Simulation summary

At the HSE06 level, YMn2Si2 (I4/mmm) (keeping the ScMn2Si2 lattice) (remark: doubtful; without LO-TO splitting) shows a highest phonon wavenumber at q = 0 (without LO–TO splitting) of 464 cm^-1.
At the r2SCAN level, Ti4C3N (P4/mmm) shows a resistivity ρ at 300 K of 16 μΩ-cm.